Computed values

According to HSE06, as a correction to r2SCAN+rVV10, the (001) W<sub>4</sub>Mo<sub>5</sub>Se<sub>20</sub>S<sub>10</sub> surface (space group C2, No. 5) has a HSE06 ionization potential of the most stable surface of 5.82 eV and an E<sub>vac</sub> − E<sub>C</sub> (HSE06) of 3.89 eV. At the r2SCAN level, MoAlSiH (space group Pnma, No. 62) shows a ρ<sub>calc</sub> of 5.59 g/cm³, an atomization energy per atom of 4.24 eV per atom and a D(E<sub>F</sub>) of 0.038 per eV per atom. According to r2SCAN, the (010) HfSnO<sub>4</sub> surface (space group Cmmm, No. 65) has an ionization potential (IP) of 7.65 eV. According to r2SCAN, FeRh<sub>6</sub>B<sub>3</sub> (space group Cm, No. 8) has a computed bandgap of 0.00 eV. At the r2SCAN level, ordered Sn<sub>0.1</sub>Ge<sub>0.4</sub>Si<sub>0.5</sub> (space group I-4, No. 82) shows a shear modulus G of 58 GPa and a Young's modulus E of 141 GPa. According to r2SCAN+rVV10, WRe<sub>3</sub>ON<sub>7</sub>H<sub>4</sub> (space group Pm, No. 6) has a mean atomic volume of 9.1 Å^3/atom. At the r2SCAN, for its lowest face level, Rh<sub>7</sub>AsP<sub>3</sub> (space group I4/mmm, No. 139) shows a specific surface energy of 0.28 J m⁻². According to an optimally tuned hybrid (PBE-based), AuScO<sub>2</sub> (space group P6<sub>3</sub>/mmc, No. 194) has a tuned short-range Hartree–Fock exchange fraction of 31.8 % and a spread of the WF selected for tuning of 1.33 Å². According to r2SCAN, the (120) Ni<sub>3</sub>B surface (space group Pnma, No. 62) (no spin) has a workfunction of 4.79 eV. At the r2SCAN level, H in an interstitial position (H<sub>i</sub>) in Y<sub>3</sub>Pd<sub>15</sub>Bi<sub>2</sub> (space group P4/mmm, No. 123) shows a binding energy for single-H insertion of 0.31 eV, a relaxation volume of one H interstitial of 3.0 Å3 and a net cell magnetic moment change ΔM for one added H atom of 0.00 Bohr magnetons. According to r2SCAN+rVV10, the (230) ordered ZnSn<sub>0.5</sub>Ge<sub>0.5</sub>N<sub>2</sub> surface (space group Pc, No. 7) (remark: may be polar) has a surface energy σ of 2.04 J m⁻². At the r2SCAN level, Ti2VC3 (space group P-3m1) shows a magnetic moment of 0.00 Bohr magnetons per atom. At the r2SCAN level, the (116) Sr<sub>3</sub>Al<sub>10</sub>Si<sub>2</sub> surface (space group I4/mmm, No. 139) shows a surface energy σ of 0.72 J m⁻². According to r2SCAN, CaMgZnP<sub>2</sub> (space group P2/m, No. 10) has an E<sub>f</sub> of -0.99 eV per atom. According to r2SCAN+rVV10, Ga<sub>6</sub>Se<sub>7</sub> (space group P3m1, No. 156) has an E<sub>f</sub> of -0.65 eV per atom. According to r2SCAN+rVV10, NaYP2S6(001) (space group C2) has an ionization potential (semilocal DFT) of 7.03 eV and an electron affinity χ from a semilocal functional of 4.19 eV. According to r2SCAN, the (101) surface of Ca2La3N4 (space group C2/m) has a workfunction of 2.49 eV. According to HSE06, MgZn3O4 (space group Pmn21) has a mean atomic volume of 11.9 Å^3/atom. According to r2SCAN+rVV10, BeV<sub>2</sub>Si<sub>21</sub>O<sub>48</sub> (space group C2, No. 5) has a computed bandgap of 2.72 eV. At the r2SCAN level, Na<sub>2</sub>Pd<sub>2</sub>N (space group P4/mmm, No. 123) shows a magnetic moment of 0.00 Bohr magnetons per atom. At the r2SCAN level, Ca<sub>3</sub>PbCdS<sub>5</sub> (space group Cm, No. 8) shows a bulk elastic modulus of 63 GPa. According to PBEsol, pyrochlore TlTaO<sub>3</sub> has a mean atomic volume of 15.0 Å^3/atom. In the lab, Co2P (Pnma) shows a density of 7.55 g/cm³ (X-ray). At the r2SCAN level, Co2P (space group Pnma) shows a ρ<sub>calc</sub> of 7.75 g/cm³, an energy above the convex hull of competing phases of 50 meV/atom, an atomization energy per atom of 4.69 eV per atom and a D(E<sub>F</sub>) of 0.25 per eV per atom. According to r2SCAN+rVV10, ordered BaGe<sub>1.5</sub>Si<sub>0.5</sub> (space group Pnma, No. 62) has a shear modulus G of 21 GPa and a Young's modulus E of 53 GPa. According to HSE06, KMg<sub>5</sub>InO<sub>7</sub> (space group P2/m, No. 10) has a computed minimum direct band gap of 4.73 eV. At the r2SCAN level, CsSc<sub>2</sub>Se<sub>3</sub> (space group P-3m1, No. 164) shows a mean atomic volume of 26.0 Å^3/atom. According to r2SCAN+rVV10, Al<sub>2</sub>SbAsO<sub>8</sub> (space group P2, No. 3) has a computed bandgap of 3.18 eV. At the r2SCAN level, Ba<sub>2</sub>C<sub>6</sub>O (space group P-3m1, No. 164) shows a ρ<sub>calc</sub> of 4.66 g/cm³, an energy above the convex hull of competing phases of 41 meV/atom, an atomization energy per atom of 6.53 eV per atom and a D(E<sub>F</sub>) of 0.16 per eV per atom. At the r2SCAN+U+rVV10 level, NaCuO2 (space group C2/m) shows a bulk elastic modulus of 78 GPa. At the r2SCAN level, YMg<sub>15</sub> (space group P3m1, No. 156) shows an E<sub>f</sub> of 0.00 eV per atom. At the r2SCAN+rVV10 level, Ba3La5Ga12 (space group P-6m2) shows an E<sub>f</sub> of -0.71 eV per atom. According to r2SCAN+U+rVV10, Ni6V2W2O17 (space group R32) has a computed minimum direct band gap of 1.93 eV and a computed band-gap energy (incl. SOC) of 1.82 eV.